Simulation summary

Calculations on Ni impurity in titanium mononitride (TiN) (#225) (chemical potentials bounded by the elemental phases or spontaneous vacancy formation, competing compounds not considered) with RPBE on r2SCAN geometries (remark: the same calculation in r2SCAN missed its lab check; may not be converged with the cell's size; this route is in doubt) yield an equilibrium activation energy Q for diffusion via Ti vacancies in the Ti-rich limit, measured from its lowest-energy site of 4.70 eV and a Q (V_Ti mechanism, equilibrium, N-rich, from the most stable site) of 2.11 eV. With RPBE on r2SCAN geometries, we obtain for W impurity in titanium disilicide (TiSi2) (#70) (chemical potentials bounded by the elemental phases or spontaneous vacancy formation, competing compounds not considered) (remark: the same calculation in r2SCAN missed its lab check) an equilibrium activation energy Q for diffusion via Ti vacancies in the Ti-rich limit, measured from its lowest-energy site of 8.88 eV and a Q (V_Ti mechanism, equilibrium, Si-rich, from the most stable site) of 7.33 eV. With optB86b-vdW on r2SCAN geometries, we obtain for W impurity in pentatitanium trisilicide (Ti5Si3) (#193) (chemical potentials bounded by the elemental phases or spontaneous vacancy formation, competing compounds not considered) (remark: the same calculation in r2SCAN missed its lab check) an equilibrium activation energy Q for diffusion via Ti vacancies in the Ti-rich limit, measured from its lowest-energy site of 5.82 eV and a Q (V_Ti mechanism, equilibrium, Si-rich, from the most stable site) of 4.58 eV.